First-principles data

| formula | symmetry | case | theory | remark | result |
|---|---|---|---|---|---|
| Cr3Nb3N | No. 227 | (110) slab | r2SCAN+rVV10 | - | γ_surf 2.92 J m⁻² |
| ordered Sr0.5Ca0.5O | No. 123 | - | DFT-HSE06 | - | calculated lowest direct bandgap 4.94 eV |
| SnCdAg2Se3S | No. 8 | (11-2) slab | DFT-r2SCAN | - | γ_surf 0.37 J m⁻² |
| PtHfSi | No. 62 | (013) slab | DFT-PBEsol | - | E_vac − EF 4.39 eV |
| ordered FeGe0.5Si0.5 | No. 123 | interstitial P atom | DFT-r2SCAN | for that concentration alone | Eb of one added P atom -4.53 eV |
| HgCu2GeSe2S2 | No. 5 | - | DFT-HSE06 | - | heat of formation -0.38 eV per atom |
| MoCu2O4 | No. 2 | - | DFT-r2SCAN | - | bulk modulus B 60 GPa |
| D022 TaNi3 | I4/mmm | - | r2SCAN+rVV10 | - | heat of formation -0.35 eV per atom |
| Cu2ZnIn2S5 | Cm | (010) surface, slab: large | the study of adsorption in HSE06+D4 (starting from r2SCAN's structures) | - | S* adsorption energy ΔE_ads (hybrid DFT, HSE06+D4) 0.28 eV |
| SnPd5 | No. 67 | (023) slab | RPBE | - | γ_surf 0.98 J m⁻² |
| Ga2PbO5 | No. 63 | - | DFT-r2SCAN | - | G 52 GPa; elastic modulus (E) 139 GPa |
| TlSn2Te3 | P-3m1 | - | DFT-r2SCAN | - | magnetization M 0.00 Bohr magnetons per atom |
| Ba3(AsO4)2 | R-3m | - | DD-RSH-CAM with spin-orbit coupling | - | calculated DD-RSH-CAM Eg(min. direct) − Eg(fundamental) 0.21 eV |
| Pt2Ca3Ge3 | No. 63 | - | DFT-r2SCAN | - | heat of formation -0.92 eV per atom |
| VBr3 | R-3 | - | r2SCAN+rVV10 | - | exfoliation energy (E_exf) 13.3 meV Å⁻² |
| ScBiSe3 | No. 62 | - | DFT-r2SCAN | - | heat of formation -1.18 eV per atom |
| Pr2Ti3O8Br2 | Pbcn | - | DFT-HSE06 | 4f levels left out | calculated lowest direct bandgap 4.06 eV; calculated band gap including spin-orbit coupling 3.95 eV |
| CsAsSe2 | No. 14 | - | DD-RSH-CAM with spin-orbit coupling | - | calculated bandgap energy 2.85 eV |
| Co24Mn5 | No. 217 | - | DFT-r2SCAN | - | highest magnetic moment on any atom 3.71 Bohr magnetons; magnetization 2.20 T; abs(P(EF)) 69 %; E(lowest non-FM order) − E(FM) 23 meV per magnetic atom |
| Fe2ThGe2 | No. 139 | - | DFT-r2SCAN | - | energy cost of the most favourable interchange of two atoms of different species 2.08 eV |
| ordered Ge0.5Si0.5O2 | No. 152 | (01-12) slab | r2SCAN+rVV10 | - | ionization potential (IP) 8.33 eV |
| LiGaO2 | Pna21 | - | an optimally tuned hybrid (PBE-based) | - | tuned amount of Fock exchange in the short range 30.4 %; spread Ω of the Wannier function used in the optimal tuning 0.94 Å² |
| Cu3Sc3Sb4 | No. 220 | - | r2SCAN, harmonic | - | r2SCAN frequency of the lowest optical mode at Γ (negative values denote imaginary frequencies) 83 cm⁻¹; highest Γ-point phonon frequency without LO-TO splitting (r2SCAN) 238 cm⁻¹; r2SCAN minimum phonon frequency ω_min over cell-doubling modes (< 0 if imaginary) 55 cm⁻¹; max. imag. phonon freq. (r2SCAN, listed as negative, 0 if none) 0 cm⁻¹; phonon cutoff frequency from r2SCAN 240 cm⁻¹; average phonon frequency (r2SCAN) 145 cm⁻¹ |
| WLaBO6 | No. 4 | - | r2SCAN+rVV10 | - | bulk modulus B 118 GPa |